When a neutral missing B atom in RbBe2BO3F2 [R32] (supercell of 36 atoms) is calculated with LAK, the net spin moment of the cell is 3 μB and the largest spin moment on one atom is 0.773 μB.

When the (010) surface plane of GeSnO4 [Cmmm] (9.8 Å slab) is calculated with GGA-PBEsol, the electron affinity is 6.26 eV.